First-principles data

## Rh2TeO6 (P42/mnm)
HSE06 + spin-orbit coupling results
intrinsic Seebeck coefficient at 900 K with DOS scattering: -871 uV/K

## rhombohedral Ba7SnB6O18 (R-3, rhombohedral)
r2SCAN meta-GGA results
rms vibrational amplitude of barium along a single axis at T = 0 K: 0.039 Å
rms vibrational amplitude of tin along a single axis at T = 0 K: 0.032 Å
rms vibrational amplitude of boron along a single axis at T = 0 K: 0.055 Å
rms vibrational amplitude of oxygen along a single axis at T = 0 K: 0.062 Å

## cubic SrIrP (strontium iridium phosphide) (P213, cubic), electrons in the conduction band
HSE06 + spin-orbit coupling results
Seebeck coefficient at 300 K and a carrier concentration of 1e+18 cm⁻³: 4 uV/K
Seebeck coefficient at 300 K and a carrier concentration of 1e+19 cm⁻³: 4 uV/K
Seebeck coefficient at 300 K and a carrier concentration of 1e+20 cm⁻³: 4 uV/K
Seebeck coefficient at 300 K and a carrier concentration of 1e+21 cm⁻³: 2 uV/K

## Li2TeO3 (C2/c), holes
HSE06 + spin-orbit coupling results
Seebeck coefficient at 900 K and a carrier concentration of 1e+18 cm⁻³: 798 uV/K
Seebeck coefficient at 900 K and a carrier concentration of 1e+19 cm⁻³: 600 uV/K
Seebeck coefficient at 900 K and a carrier concentration of 1e+20 cm⁻³: 401 uV/K
Seebeck coefficient at 900 K and a carrier concentration of 1e+21 cm⁻³: 201 uV/K

## YScTeO6 (P-31c)
r2SCAN meta-GGA results
highest LO frequency of the IR-active modes: 745 1/cm

## tetragonal IrTaO4 (iridium tantalum oxide) (I41md, tetragonal), electrons in the conduction band
HSE06 + spin-orbit coupling results
Seebeck coefficient at 600 K and a carrier concentration of 1e+18 cm⁻³: -710 uV/K
Seebeck coefficient at 600 K and a carrier concentration of 1e+19 cm⁻³: -512 uV/K
Seebeck coefficient at 600 K and a carrier concentration of 1e+20 cm⁻³: -318 uV/K
Seebeck coefficient at 600 K and a carrier concentration of 1e+21 cm⁻³: -153 uV/K

## orthorhombic MgFe2O4 (magnesium iron oxide) (Cmcm, orthorhombic)
r2SCAN+U results
average vibrational frequency of the magnesium atoms: 260 1/cm
average vibrational frequency of the iron atoms: 251 1/cm
average vibrational frequency of the oxygen atoms: 429 1/cm

## hexagonal intermetallic Y3Mg7Ru (P63/mmc, hexagonal)
r2SCAN meta-GGA results
rms vibrational amplitude of yttrium along a single axis at T = 0 K: 0.043 Å
rms vibrational amplitude of magnesium along a single axis at T = 0 K: 0.067 Å
rms vibrational amplitude of ruthenium along a single axis at T = 0 K: 0.039 Å

## tetragonal intermetallic Y3ZrRh4 (P4/mmm, tetragonal)
r2SCAN meta-GGA results
ωp: 4.1 eV
rms Fermi velocity √⟨v_F²⟩: 0.51 ×10⁶ m/s
ħω_ln: 11 meV
coupling-weighted RMS phonon energy: 14 meV
λ⟨ω²⟩: 43 meV²
λ-weighted median phonon energy: 11 meV

## tetragonal CoSr3ON2 (P4/mmm, tetragonal)
r2SCAN meta-GGA results
average vibrational frequency of the strontium atoms: 136 1/cm
average vibrational frequency of the cobalt atoms: 204 1/cm
average vibrational frequency of the oxygen atoms: 273 1/cm
average vibrational frequency of the nitrogen atoms: 413 1/cm

## BiCr3(BO3)4 (R32)
r2SCAN+U results
phonon cutoff frequency: 1411 1/cm
highest zone-center longitudinal optical phonon frequency: 1408 1/cm
mean phonon frequency: 543 1/cm
θD (from mean phonon frequency): 1042 K
widest phononic band gap: 196 1/cm
zero-point vibrational energy (ZPVE): 101.1 meV/atom

## monoclinic Bi2AgS3Cl (P21/m, monoclinic), electrons in the conduction band
HSE06 + spin-orbit coupling results
Seebeck coefficient at 900 K and a carrier concentration of 1e+18 cm⁻³: -580 uV/K
Seebeck coefficient at 900 K and a carrier concentration of 1e+19 cm⁻³: -409 uV/K
Seebeck coefficient at 900 K and a carrier concentration of 1e+20 cm⁻³: -226 uV/K
Seebeck coefficient at 900 K and a carrier concentration of 1e+21 cm⁻³: -83 uV/K

## Ag2GeTe3 (Cmc21), at 300 K
r2SCAN+rVV10 results
phononic part of the thermal conductivity for heat flow along the crystallographic a axis: 0.52 W/mK
phonon thermal conductivity along b: 0.48 W/mK
phonon thermal conductivity parallel to c: 0.51 W/mK

## LaIrO5 (P-1)
r2SCAN meta-GGA results
remark: has imaginary modes; may be too low, without LO-TO splitting
phonon cutoff frequency: 820 1/cm

## Na4Ga3Ge3O12BH4 sodalite, at 300 kelvin
r2SCAN meta-GGA results
frequency ω at which the normalized cumulative κL reaches 50%: 37 1/cm
frequency ω at which the normalized cumulative κL reaches 90%: 104 1/cm

## cubic intermetallic MnNi7 (Fm-3m, cubic)
DFT (PBEsol) results
spin-resolved e-ph coupling parameter λ (minority spin): 0.27
transport e-ph coupling strength of minority-spin electrons: 0.30

## rhombohedral CrF3 (chromium fluoride) (R-3c, rhombohedral), at 600 kelvin
r2SCAN+U results
median phonon MFP for thermal transport: 14 nm
median velocity of the phonons responsible for heat conduction: 3.7 km/s
median heat-carrier lifetime: 3.5 ps

## tetragonal BeCN2 (I-42d, tetragonal)
r2SCAN meta-GGA results
S11 + S12 at 0 K: 8.05 1/TPa
0 K compliance matrix element S13: -1.97 1/TPa
0 K compliance matrix element S33: 3.35 1/TPa

## tetragonal AlAg2BS4 (I-4, tetragonal), at 300 kelvin
r2SCAN meta-GGA results
frequency ω at which the normalized cumulative κL reaches 50%: 47 1/cm
frequency ω at which the normalized cumulative κL reaches 90%: 267 1/cm

## Cu2AlBS4 (I-4), at 600 K
r2SCAN meta-GGA results
frequency at 50% cumulative lattice thermal conductivity for 100 nm grains: 54 1/cm
frequency at 90% cumulative lattice thermal conductivity for 100 nm grains: 106 1/cm

## monoclinic Sr2P2Se6 (P21/c, monoclinic), electrons in the conduction band
r2SCAN + spin-orbit coupling results
Seebeck coefficient at 600 K and a carrier concentration of 1e+18 cm⁻³: -707 uV/K
Seebeck coefficient at 600 K and a carrier concentration of 1e+19 cm⁻³: -509 uV/K
Seebeck coefficient at 600 K and a carrier concentration of 1e+20 cm⁻³: -312 uV/K
Seebeck coefficient at 600 K and a carrier concentration of 1e+21 cm⁻³: -129 uV/K

## BaTi5O11 (P21/c), electrons
HSE06 hybrid DFT results
Seebeck coefficient at 600 K and a carrier concentration of 1e+18 cm⁻³: -694 uV/K
Seebeck coefficient at 600 K and a carrier concentration of 1e+19 cm⁻³: -496 uV/K
Seebeck coefficient at 600 K and a carrier concentration of 1e+20 cm⁻³: -300 uV/K
Seebeck coefficient at 600 K and a carrier concentration of 1e+21 cm⁻³: -120 uV/K

## orthorhombic CuFeO5P (Pnma, orthorhombic), at 600 kelvin
r2SCAN+U results
phonon thermal conductivity: 2.7 W/mK
lattice thermal conductivity without isotope scattering: 2.7 W/mK
phonon thermal conductivity κph in grains of size 100 nm: 2.3 W/mK
phonon thermal diffusivity: 0.79 mm²/s
isochoric heat capacity per unit volume: 3.38 MJ/(m³ K)
anharmonic phonon line width in % of frequency (heat-capacity-weighted average): 4.3

## monoclinic TiSe3 (titanium selenide) (P21/m, monoclinic), electrons in the conduction band
HSE06 + spin-orbit coupling results
Seebeck coefficient at 900 K and a carrier concentration of 1e+18 cm⁻³: -196 uV/K
Seebeck coefficient at 900 K and a carrier concentration of 1e+19 cm⁻³: -305 uV/K
Seebeck coefficient at 900 K and a carrier concentration of 1e+20 cm⁻³: -322 uV/K
Seebeck coefficient at 900 K and a carrier concentration of 1e+21 cm⁻³: -148 uV/K